DFT results

nevskite (BiSe) (P-3m1), Pb substituting for Bi (site 3 of 3), 5.56% Pb; PBE+D3(BJ) (remark: doubtful: the moment doesn't fit the electron count, so bands are partly filled on this k-mesh); M_tot per cell 0.503 μ_B; maximum site-projected spin moment 0.035 μ_B
Li4SrSe2Br2 (P4/mmm), Sb substituting for Se, 1 in 8; DFT (PBEsol); M_tot per cell 1 μ_B; maximum site-projected spin moment 0.266 μ_B
wurtzite zinc selenide, neutral vacancy on the Zn sublattice (V_Zn), 36-atom cell; rSCAN (remark: doubtful: the moment doesn't fit the electron count, so bands are partly filled on this k-mesh); M_tot per cell 0.976 μ_B; maximum site-projected spin moment 0.134 μ_B
InAl2P2As (P3m1), Si substituting for As, 1 in 9; HSE06 hybrid DFT (remark: doubtful); M_tot per cell 1 μ_B
FeSbO4 (iron antimonate) (Cmmm), F at the O position (F_O) (next to 1 Fe and 2 Sb), 1 in 16; DFT-LDA (remark: doubtful); M_tot per cell 0.035 μ_B; maximum site-projected spin moment 3.653 μ_B
VInB2O6 (R-3), Pb at the vanadium position (Pb_V), 1 in 4; revPBE; M_tot per cell 5 μ_B; maximum site-projected spin moment 1.598 μ_B
fluorite-type barium fluoride, Y at the Ba position (Y_Ba), 1 in 8; r2SCAN meta-GGA (remark: doubtful); M_tot per cell 0.111 μ_B; maximum site-projected spin moment 0.002 μ_B
willemite-II silicon nitride, neutral vacancy on the Si sublattice (V_Si), 28-atom cell; DFT (PBEsol); M_tot per cell 4 μ_B
Hf3S4Se2 (P-3m1), Sb substituting for Se, 1 in 8; PBE+D3(BJ) (remark: doubtful: the moment doesn't fit the electron count, so bands are partly filled on this k-mesh); M_tot per cell 0.557 μ_B; maximum site-projected spin moment 0.114 μ_B
wurtzite boron nitride, S at the N position (S_N), 1 in 18; RPBE (remark: doubtful); M_tot per cell 0.308 μ_B; maximum site-projected spin moment 0.015 μ_B
Zn3SSe2 (P3m1), As substituting for Se (site 1 of 2), 1 in 8; r2SCAN0 (remark: doubtful); M_tot per cell 0.000 μ_B; maximum site-projected spin moment 0.000 μ_B
ordered In0.5Ga0.5P0.5Sb0.5 (P3m1), neutral vacancy on the Ga sublattice (V_Ga) (site 3 of 3), 36-atom cell; DFT (PBE) (remark: doubtful: the moment doesn't fit the electron count, so bands are partly filled on this k-mesh); M_tot per cell 1.889 μ_B; maximum site-projected spin moment 0.213 μ_B
vacancy-ordered double perovskite cesium hafnium chloride, Te at the Cl position (Te_Cl), 1 in 24; DFT (PBEsol); M_tot per cell 1 μ_B; maximum site-projected spin moment 0.346 μ_B
SnGe2N4 (P2_1/m), Al at the Ge position (Al_Ge) (site 2 of 2), 1 in 8; DFT (PBEsol); M_tot per cell 0.907 μ_B; maximum site-projected spin moment 0.165 μ_B
rhombohedral K2Sn2O3 (R-3m), Ga at the Sn position (Ga_Sn), 1 in 8; DFT (PBE) (remark: doubtful: the moment doesn't fit the electron count, so bands are partly filled on this k-mesh); M_tot per cell 0.749 μ_B; maximum site-projected spin moment 0.166 μ_B
GeSi2N4 (Pm), Sb at the Ge position (Sb_Ge) (site 2 of 2), 1 in 4; PBEsol+D3(BJ); M_tot per cell 0.960 μ_B; maximum site-projected spin moment 0.158 μ_B